Simulation summary

Formula & Case & Theory & Remark & Electronic energy of the product complex relative to the separated reactants [kJ/mol] \\
\hline
Si–N bond rupture in the Si(OSiH3)(NH2)2-NHSiH3 cluster model of silicon oxynitride on acid hydrolysis by H3O⁺ in aqueous medium & 3 further explicit waters, etchant at 1 mol/L, associative path & ωB97M-V/SMD//B3LYP-D4 & this method missed its lab check & -187.8 \\
Si–O bond cleavage in Si(OH)3-OSiH3 (a cluster model of SiO2) by HF in aqueous solution & 6 further explicit waters, etchant at 1 mol/L, associative path & ωB97M-V/SMD//B3LYP-D4 & this method missed its lab check & -59.5 \\
Si–N bond cleavage by OH⁻ at SiF2-NH in the SiF2NH(SiH2NH)2 ring (silicon nitride cluster model) in aqueous solution & 3 further explicit waters, etchant at 1 mol/L, associative path & ωB97M-V/SMD//B3LYP-D4 & this method missed its lab check & -169.3 \\
the aqueous cleavage of the Si-O bond of Si(OH)3-OH by HF with H3PO4 & 3 further explicit waters, etchant at 1 mol/L, its parts already together, associative path & ωB97M-V/SMD//B3LYP-D4 & this method missed its lab check & -73.8 \\
reaction of H3O⁺(aq) with the SiBN model cluster B(OH)2-NHSiH3 that hydrolyzes the B–N bond & 3 further explicit waters, etchant at 1 mol/L, associative path & ωB97M-V/SMD//B3LYP-D4 & this method missed its lab check & -85.2 \\
the aqueous cleavage of the Si-Ge bond of Si(OSiH3)2(GeH3)-GeH3 (a cluster model of SiGe under its native oxide) by HF2⁻ & 3 further explicit waters, etchant at 1 mol/L, associative path & ωB97M-V/SMD//B3LYP-D4 & this method missed its lab check & -172.8 \\
aqueous Si–Ge oxidation reaction between H2O2 and the SiH2(OH)–Ge(GeH3)3 molecular cluster model of SiGe & 3 further explicit waters, etchant at 1 mol/L, multistep oxidation & ωB97M-V/SMD//B3LYP-D4 & this method missed its lab check & -490.4 \\
H3O⁺-assisted cleavage of the Si–N bond of Si(NH2)3-N(SiH3)2 (a Si3N4 model cluster) by HF in water & 3 further explicit waters, etchant at 1 mol/L, its parts already together, associative path & ωB97M-V/SMD//B3LYP-D4 & this method missed its lab check & -277.3 \\
Si-O bond-breaking step in wet etching of SiO2 (modeled by the Si(OH)3-OSi(OH)3 cluster) by liquid water & 2 further explicit waters, in pure water, associative path & ωB97M-V/SMD//B3LYP-D4 & this method missed its lab check & -42.0 \\
Si–O bond cleavage in Si(OSiH3)3-OH (SiO2 cluster model) by HF with acetic acid in aqueous solution & 3 further explicit waters, etchant at 1 mol/L, its parts already together, associative path & ωB97M-V/SMD//B3LYP-D4 & this method missed its lab check & -58.0 \\
Si–N bond cleavage in Si(NH2)3-NH2 (a silicon nitride cluster model) by HF2⁻ with NH4⁺ in aqueous solution & 3 further explicit waters, etchant at 1 mol/L, its parts already together, associative path & ωB97M-V/SMD//B3LYP-D4 & this method missed its lab check & -153.5 \\
the aqueous oxidation of the Ge-Si bond of Ge(SiH3)(OH)2-SiH3 (a cluster model of SiGe) by peracetic acid & 3 further explicit waters, etchant at 1 mol/L, multistep oxidation & ωB97M-V/SMD//B3LYP-D4 & this method missed its lab check & -510.7 \\
Si–O bond cleavage in Si(OSiH3)(OH)2-OSiH3 (a cluster model of SiO2) by HF in aqueous solution & 1 further explicit water, etchant at 1 mol/L, associative path & ωB97M-V/SMD//B3LYP-D4 & this method missed its lab check & -42.2 \\
aqueous Si-O scission with HF2⁻ as the etching species (SiF3-OSi(OH)F2 cluster for SiO2) & 3 further explicit waters, etchant at 1 mol/L, associative path & ωB97M-V/SMD//B3LYP-D4 & this method missed its lab check & -148.1 \\
hydrolytic Si–O bond cleavage in the gallium silicate cluster Si(OH)3-OGa(OH)2(H2O) with aqueous H3O⁺ as the acid & 3 further explicit waters, etchant at 1 mol/L, associative path & ωB97M-V/SMD//B3LYP-D4 & this method missed its lab check; includes the metal's uptake of water; the metal may hold too few waters; forms with a further bridge, which can be much lower, were left out & -68.2 \\
acid hydrolysis of the Si–N bond in the silicon nitride cluster model Si(OH)3-NH2 by H3O⁺ in aqueous solution & 3 further explicit waters, etchant at 1 mol/L, associative path & ωB97M-V/SMD//B3LYP-D4 & this method missed its lab check & -145.3 \\
acetic acid-induced Si–O scission in Si(OSiH3)2(OH)-OSiH3 (a cluster mimicking SiO2) in aqueous medium & 3 further explicit waters, etchant at 1 mol/L, associative path & ωB97M-V/SMD//B3LYP-D4 & this method missed its lab check & -7.8 \\
aqueous cleavage of the Si-Si bond of SiH2(OH)-SiH2PH2 (a cluster model of phosphorus-doped silicon) by F⁻ & 3 further explicit waters, etchant at 1 mol/L, associative path & ωB97M-V/SMD//B3LYP-D4 & this method missed its lab check & -123.7 \\
Sn–O bond cleavage in Sn(OH)3-OSn(OH)2CH3 (tin-oxo photoresist cluster model) by HF in aqueous solution & 3 further explicit waters, etchant at 1 mol/L, a path on which the metal first binds the new group & ωB97M-V/SMD//B3LYP-D4 & this method missed its lab check; includes the metal's uptake of water; the metal may hold too few waters; forms with a further bridge, which can be much lower, were left out & -112.3 \\
In–O bond cleavage in the indium silicate cluster model [In(OH)3–OSi(OH)3]⁻ by aqueous HF & 3 further explicit waters, etchant at 1 mol/L, a path on which the metal first binds the new group & ωB97M-V/SMD//B3LYP-D4 & this method missed its lab check; includes the metal's uptake of water; the metal may hold too few waters; forms with a further bridge, which can be much lower, were left out & -85.2 \\
the aqueous cleavage of the Si-N bond of Si(NH2)2F-NHSiH3 (a cluster model of silicon nitride) by HF2⁻ with NH4⁺ & 3 further explicit waters, etchant at 1 mol/L, its parts already together, associative path & ωB97M-V/SMD//B3LYP-D4 & this method missed its lab check & -178.3 \\
oxidative attack of aqueous H2O2, accompanied by the H3O⁺ ion, on the In–P bond of the In(OH)2(H2O)-PH2 cluster representing InP & 3 further explicit waters, etchant at 1 mol/L, its parts already together, multistep oxidation & ωB97M-V/SMD//B3LYP-D4 & this method missed its lab check; includes the metal's uptake of water; the metal may hold too few waters & -438.3 \\
aqueous cleavage of the Si-O bond of Si(OSi(OH)3)2(OH)-OSi(OH)3 (a cluster model of SiO2) by OH⁻ & 3 further explicit waters, etchant at 1 mol/L, associative path & ωB97M-V/SMD//B3LYP-D4 & this method missed its lab check & -114.9 \\